Computed values

single W adatom on Cu(111) with 0.25 ML Mg substituted into the top layer
functional: transition-state theory on RPBE with r²SCAN+rVV10's prefactor
remark: not checked against measurements; functionals disagree on its spin; the added element's arrangement is assumed; the prefactor is assumed, and may be tenfold off
per-path rate constant for adatom exchange with a surface atom at 25 °C: 4800 s⁻¹
per-path rate constant for adatom exchange with a surface atom at 100 °C: 270000 s⁻¹
per-path rate constant for adatom exchange with a surface atom at 250 °C: 2.7e+07 s⁻¹
per-path rate constant for adatom exchange with a surface atom at 400 °C: 3.4e+08 s⁻¹

isolated W_ad on Ti(0001) (biaxial tension, ε = 1.5%)
functional: transition-state theory on r²SCAN+rVV10
remark: not checked against measurements; functionals disagree on its spin; the prefactor is assumed, and may be tenfold off
per-path rate constant for adatom exchange with a surface atom at 25 °C: 0.044 s⁻¹
per-path rate constant for adatom exchange with a surface atom at 100 °C: 39 s⁻¹
per-path rate constant for adatom exchange with a surface atom at 250 °C: 94000 s⁻¹
per-path rate constant for adatom exchange with a surface atom at 400 °C: 7.6e+06 s⁻¹

Os adatom on Pd(100)
functional: transition-state theory on PBEsol
remark: the same calculation in r2SCAN+rVV10 missed its lab check on barriers; the adatom is metastable, as it's lower once it enters or rearranges the surface; the prefactor is assumed, and may be tenfold off; only a scale, as the barrier is under 3 kT
per-path rate constant for adatom exchange with a surface atom at 400 °C: 2.2e+11 s⁻¹

Al adatom on Ta(100)
functional: transition-state theory on RPBE with r²SCAN+rVV10's prefactor
remark: the same calculation in r2SCAN+rVV10 missed its lab check on barriers; the prefactor is assumed, and may be tenfold off
per-path rate constant for adatom exchange with a surface atom at 25 °C: 1.4e-16 s⁻¹
per-path rate constant for adatom exchange with a surface atom at 100 °C: 8.4e-11 s⁻¹
per-path rate constant for adatom exchange with a surface atom at 250 °C: 0.00032 s⁻¹
per-path rate constant for adatom exchange with a surface atom at 400 °C: 1.4 s⁻¹

Y adatom on Al(100)
functional: transition-state theory on PBEsol with r²SCAN+rVV10's prefactor
remark: the same calculation in r2SCAN+rVV10 missed its lab check on barriers; the prefactor is assumed, and may be tenfold off
per-path rate constant for adatom exchange with a surface atom at 25 °C: 1.4e+07 s⁻¹
per-path rate constant for adatom exchange with a surface atom at 100 °C: 1.6e+08 s⁻¹
per-path rate constant for adatom exchange with a surface atom at 250 °C: 2.5e+09 s⁻¹
per-path rate constant for adatom exchange with a surface atom at 400 °C: 1.2e+10 s⁻¹

Zn adatom on Mo(211)
functional: transition-state theory on r²SCAN+rVV10
remark: this method missed its lab check on barriers; the slab's magnetism may be an artefact; the prefactor is assumed, and may be tenfold off
per-path rate constant for adatom exchange with a surface atom at 25 °C: 7.3e-17 s⁻¹
per-path rate constant for adatom exchange with a surface atom at 100 °C: 3.9e-11 s⁻¹
per-path rate constant for adatom exchange with a surface atom at 250 °C: 0.00013 s⁻¹
per-path rate constant for adatom exchange with a surface atom at 400 °C: 0.56 s⁻¹

isolated Ti adatom on Au(111) under 3% biaxial compressive strain
functional: transition-state theory on r²SCAN+rVV10
remark: not checked against measurements; the adatom is metastable, as it's lower once it enters or rearranges the surface; a lower route may have been missed; the prefactor is assumed, and may be tenfold off
per-path rate constant for adatom exchange with a surface atom at 25 °C: 30000 s⁻¹
per-path rate constant for adatom exchange with a surface atom at 100 °C: 1.2e+06 s⁻¹
per-path rate constant for adatom exchange with a surface atom at 250 °C: 8e+07 s⁻¹
per-path rate constant for adatom exchange with a surface atom at 400 °C: 8.2e+08 s⁻¹

one Cu adatom on pseudomorphic 2 ML Cu/Pt(111)
functional: transition-state theory on r²SCAN+rVV10 with PBEsol's prefactor
remark: not checked against measurements; it's partly embedded in the top layer; the slab's magnetism may be an artefact; the added element's arrangement is assumed; the prefactor is assumed, and may be tenfold off; only a scale, as the barrier is under 3 kT
per-path rate constant for adatom exchange with a surface atom at 100 °C: 2.7e+11 s⁻¹
per-path rate constant for adatom exchange with a surface atom at 250 °C: 6.2e+11 s⁻¹
per-path rate constant for adatom exchange with a surface atom at 400 °C: 9.7e+11 s⁻¹